Tl$_{3}$CrSe$_{3}$ (P2$_{1}$/m)
functional: HSE06
computed smallest direct band-gap energy E$_{g}$,dir: 0.81 eV

Mg$_{8}$Ag$_{2}$Au (C2/m)
functional: r2SCAN
unscreened Drude plasma energy: 6.31 eV
lowest unscreened intraband plasma energy over electric-field directions: 5.52 eV
energy of the lowest-lying plasmon: 9.81 eV
Q$_{LSP}$ (−ε′/ε″) at 633 nm: 1.2
solar absorptance α$_{s}$ (opaque): 20 %
VLT (10 nm film): 22 %

C$_{4}$H$_{5}$N$_{3}$S (P2$_{1}$/c)
functional: r²SCAN+rVV10 shifted to the HSE06 gap
refractive index for 589 nm light polarised at an angle of 39° to the a-axis: 1.69
refractive index (589 nm, 15° from c): 1.91
refractive index along the b axis at 589 nm: 1.98

Cs$_{3}$AgMg$_{2}$Cl$_{8}$ (P$\bar{3}$m1)
functional: r²SCAN+rVV10
electron band mass: 0.50 m0